Simulation summary

DFT (PBEsol) predicts that MgCuZn2Se4 [I-42m] (+2% uniaxial strain along [100], other dimensions held) has a density of states within about 0.2 eV of the Fermi level of 0.634 states/eV per atom, an energy relative to the unstrained cell of 1.962 meV/atom and a uniaxial stress, positive in tension of 1.374 GPa.
DFT (r2SCAN) predicts that MoFe<sub>2</sub>Pt<sub>3</sub> [P4/mmm, #123] (under biaxial strain of -1.6% in the (001) plane) has a density of states within about 0.2 eV of the Fermi level of 0.523 states/eV per atom, a spin polarisation near the Fermi level of -30.74 % and a largest spin moment on one atom of 3.333 μB.
DFT (PBEsol) predicts that Zr<sub>2</sub>GeC MAX phase (+2.25% biaxial strain parallel to (0001), zero out-of-plane strain) has a density of states within about 0.2 eV of the Fermi level of 0.374 states/eV per atom, an energy relative to the unstrained cell of 17.18 meV/atom and a mean in-plane stress, positive in tension of 7.234 GPa.
LAK predicts that Pb<sub>2</sub>NbO<sub>4</sub> [I4/mmm, #139] has a density of states within about 0.2 eV of the Fermi level of 0.425 states/eV per atom.
DFT (PBEsol) gives MnFe<sub>2</sub>Co<sub>4</sub>Pt<sub>2</sub> [P3m1, #156] (under biaxial strain of -1% in the (0001) plane) a density of states within about 0.2 eV of the Fermi level of 1.312 states/eV per atom, a spin polarisation near the Fermi level of -35.29 %, a largest spin moment on one atom of 2.659 μB, an energy relative to the unstrained cell of -1.300 meV/atom and a mean in-plane stress, positive in tension of 1.249 GPa.
DFT (PBEsol) gives CoNi7Si2 [I4/mmm] (remark: not the ground state; doubtful) a density of states within about 0.2 eV of the Fermi level of 0.861 states/eV per atom and a spin polarisation near the Fermi level of -53.55 %.
HLE17 gives YRuAu [Imma, #74] (at the lattice parameters of YRuIr) a density of states within about 0.2 eV of the Fermi level of 0.879 states/eV per atom.
DFT (PBEsol) predicts that Sc<sub>4</sub>PtPd<sub>2</sub>Zn [R-3m, #166] has a density of states within about 0.2 eV of the Fermi level of 0.766 states/eV per atom, a shear modulus (Hill average) of 34.31 GPa, a Young's modulus (Hill average) of 93.83 GPa, an elastic constant C11 of 175.4 GPa, an elastic constant C12 of 94.51 GPa and an elastic constant C13 of 84.44 GPa.
DFT (r2SCAN) predicts that NbRh3 [P63/mmc] has a density of states within about 0.2 eV of the Fermi level of 0.621 states/eV per atom.
mBEEF predicts that VTaCSe2 [P3m1] has a density of states within about 0.2 eV of the Fermi level of 0.227 states/eV per atom.
rVV10 gives ErSeI [Pmmn, #59] (remark: not the ground state; doubtful) a density of states within about 0.2 eV of the Fermi level of 1.635 states/eV per atom.
DFT (r2SCAN) predicts that HfPd<sub>5</sub> [Cmmm, #65] has a density of states within about 0.2 eV of the Fermi level of 0.351 states/eV per atom.
HSE03 gives Mo<sub>3</sub>Au [Pm-3n, #223] a density of states within about 0.2 eV of the Fermi level of 0.573 states/eV per atom, a shear modulus (Hill average) of 59.30 GPa, a Young's modulus (Hill average) of 165.7 GPa, an elastic constant C11 of 485.1 GPa, an elastic constant C12 of 159.9 GPa and an elastic constant C44 of 25.39 GPa.
PBEsol+SOC gives Nb2MnFeIr2Al2 [P-4m2] (+1.5% biaxial strain in the (001) plane, other dimensions held) a density of states within about 0.2 eV of the Fermi level of 0.280 states/eV per atom, a largest spin moment on one atom of 1.276 μB and a largest orbital moment on one atom, in size of 0.015 μB.
DFT (PBEsol) predicts that Hf<sub>3</sub>NbCN<sub>2</sub> [Imm2, #44] has a density of states within about 0.2 eV of the Fermi level of 0.440 states/eV per atom.
HSE12s predicts that Pt3Cu4Sn [C2/m] has a density of states within about 0.2 eV of the Fermi level of 0.220 states/eV per atom.
rev-vdW-DF2 predicts that Ti<sub>2</sub>VW<sub>3</sub> [P4/mmm, #123] has a density of states within about 0.2 eV of the Fermi level of 1.409 states/eV per atom.
DFT-LDA gives ZrMoN<sub>2</sub> [R-3m, #166] a density of states within about 0.2 eV of the Fermi level of 0.534 states/eV per atom and a mean Fermi velocity of 4.861 10⁵ m/s.
DFT (PBEsol) predicts that PtPd<sub>4</sub>Ag<sub>3</sub>Au [Imm2, #44] (shear strain of +2.25% between the [001] and [100] directions) has a density of states within about 0.2 eV of the Fermi level of 0.564 states/eV per atom, an energy relative to the unstrained cell of 2.063 meV/atom and a shear stress of 1.896 GPa.
DFT (r2SCAN) gives Cu<sub>2</sub>NiMoO<sub>6</sub> [R3, #146] (at the lattice parameters of Mn<sub>2</sub>NiMoO<sub>6</sub>) a density of states within about 0.2 eV of the Fermi level of 0.703 states/eV per atom, a spin polarisation near the Fermi level of 18.27 % and a largest spin moment on one atom of 1.516 μB.
r²SCAN+rVV10 predicts that Hf4O [Pm-3m] has a density of states within about 0.2 eV of the Fermi level of 0.639 states/eV per atom.
MGGAC predicts that ZrPt<sub>6</sub>Al [P4/mmm, #123] has a density of states within about 0.2 eV of the Fermi level of 0.452 states/eV per atom.
DFT (PBEsol) predicts that Ta<sub>2</sub>NbW<sub>2</sub>V<sub>4</sub> [C2/m, #12] has a density of states within about 0.2 eV of the Fermi level of 1.257 states/eV per atom.
DFT (PBEsol) gives In2Al2NAs3 [Amm2] (+2.25% shear strain between [100] and [001]) (remark: doubtful: the average over energy may be far from the value at the Fermi level itself, and can even change the other way) a density of states within about 0.2 eV of the Fermi level of 0.128 states/eV per atom.
rMS-RPBEl predicts that TaW<sub>2</sub> [Fd-3m, #227] has a density of states within about 0.2 eV of the Fermi level of 0.893 states/eV per atom.
DFT (r2SCAN) gives Ba2TcSe4 [I4/mmm] (+2.4% biaxial strain in the (100) plane) a density of states within about 0.2 eV of the Fermi level of 0.556 states/eV per atom, an energy relative to the unstrained cell of 7.356 meV/atom and a mean in-plane stress, positive in tension of 1.768 GPa.
vdW-DF2 gives Sr<sub>2</sub>ZnAg<sub>4</sub>Ga<sub>3</sub> [P-4m2, #115] (at the lattice parameters of Sr<sub>2</sub>MgAg<sub>4</sub>Ga<sub>3</sub>) a density of states within about 0.2 eV of the Fermi level of 0.544 states/eV per atom.
rVV10 predicts that WSnTe<sub>4</sub> [Cm, #8] has a density of states within about 0.2 eV of the Fermi level of 0.565 states/eV per atom.
WC predicts that Pt2Pd5 [C2/m] (+2% biaxial strain in the (001) plane, other dimensions held) has a density of states within about 0.2 eV of the Fermi level of 2.127 states/eV per atom.
vdW-DF-C09 gives YCu<sub>2</sub>Si [Cmcm, #63] a density of states within about 0.2 eV of the Fermi level of 0.480 states/eV per atom.
hybrid DFT (HSE06) gives Ta<sub>4</sub>Os [I4/m, #87] a density of states within about 0.2 eV of the Fermi level of 0.462 states/eV per atom, a shear modulus (Hill average) of 100.1 GPa, a Young's modulus (Hill average) of 264.5 GPa, an elastic constant C11 of 351.9 GPa, an elastic constant C12 of 175.4 GPa and an elastic constant C13 of 194.5 GPa.
DFT (PBEsol) predicts that Al<sub>3</sub>Cu<sub>7</sub> [Cm, #8] (at the lattice parameters of Ni<sub>3</sub>Cu<sub>7</sub>) has a density of states within about 0.2 eV of the Fermi level of 0.289 states/eV per atom.